First-principles data

DFT-r2SCAN run on a-In-Ga-O (cation ratio In:Ga = 1:5), O atom (bonded to 3 Ga; 3.04 Å from the defect) at interstitial H (charge -1; as a hydroxyl; nearest metals Ga at 2.2 Å, In at 2.6 Å, Ga at 2.8 Å, Ga at 2.8 Å and Ga at 3.1 Å) (remark: not checked against measurements; a learned potential made the glass; metals trap two of the electrons, and in HSE06 such forms are almost never as stable as charge +1; includes a lasting rearrangement of the glass; without the cell's charged background, about 0.2 eV higher per unit of positive charge; with the core hole its sign may differ) finished: initial-state O 1s core-level binding energy shift relative to the O average in the defect-free film = -0.59 eV, O 1s BE shift (initial state only, same atom, defective minus pristine) = -0.48 eV
DFT-r2SCAN run on near-interface Si dangling bond with three O neighbours in SiO2 on the polar 4H-SiC surfaces, 4.6 Å into the amorphous SiO2 from interface 1, the Si face, (0001), of 4H-SiC against SiO2, total charge 0, reaction: Si• + HF → Si-F + H (remark: one path at one site in one model; an end point may not be fully relaxed; not checked against measurements) finished: E(separated products) − E(separated reactants) = -1.04 eV
DFT-r2SCAN run on amorphous Ga2O3, O atom (bonded to 3 Ga; 2.45 Å from the defect) (the lower in coupling of 2 such) at an O vacancy holding two H (charge 0; as two H on metals; the missing O was bonded to 3 Ga; nearest metals Ga at 1.9 Å, Ga at 2.2 Å, Ga at 2.6 Å, Ga at 2.7 Å and Ga at 2.9 Å) (remark: such values missed their lab check; a learned potential made the glass) finished: ¹⁷O quadrupolar coupling constant C_Q = 5.07 MHz, asymmetry parameter of the nuclear quadrupole interaction = 0.43
HSE06 ΔSCF on r2SCAN geometries run on zinc-blende gallium phosphide (F-43m, No. 216), Vac_P–Mg_Ga center, charge 0, atom: Mg with 3 P at 2.49 to 2.51 Å, part of the defect (remark: such values missed their lab check, which had only other elements; one k-point can split like atoms by about 0.3 eV; the frozen core may make Mg's shifts 10 to 20% too large) finished: Mg 2p BE shift referenced to the magnesium-on-gallium defect with charge -1 = 1.18 eV
DFT-r2SCAN run on amorphous phase of In-Ga-Zn-O with 2:3:1 cation stoichiometry, Ga atom (bonded to 4 O; 3.80 Å from the defect) at an O vacancy (charge +2; the missing O was bonded to 4 In; nearest metals In at 2.0 Å, In at 2.3 Å, In at 2.3 Å, In at 2.4 Å and Ga at 3.8 Å) (remark: such values missed their lab check; a learned potential made the glass; includes a lasting rearrangement of the glass) finished: ⁷¹Ga quadrupolar coupling constant C_Q = -10.5 MHz, asymmetry parameter of the nuclear quadrupole interaction = 0.22
optB88-vdW//rev-vdW-DF2 run on PF adsorbed on Rh(100) (remark: the same calculation in rev-vdW-DF2 missed its lab check) finished: E_form (ref. HF(g), PH3(g), H2(g)) = -3.45 eV
DFT-r2SCAN run on Ti at an Mo site in a-Mo2C, site-averaged (remark: a learned potential made the glass) finished: Bader charge of Ti = 1.32 e, VB(Ti) = 9.5 Å³, local magnetic moment of Ti = 0 Bohr magnetons, nearest-neighbour distance from Ti = 2.18 Å
r2SCAN+rVV10 run on polar orthorhombic (Pca21) Hf0.5Zr0.5O2 with Al on 12.5% of the cation sites and Mo on 6.25% of the cation sites, stress-free, one quasi-random Hf13Zr13Al4Mo2O64 cell, single domain, axis 1 the long one and 3 along the polarization as counted from fluorite (remark: not checked against measurements) finished: piezoelectric stress coefficient e33 = -2.05 C m⁻², piezoelectric stress coefficient e31 = -2.91 C m⁻², piezoelectric stress coefficient e32 = -2.07 C m⁻², piezoelectric stress coefficient e15 = -0.58 C m⁻², piezoelectric stress coefficient e24 = 0.62 C m⁻²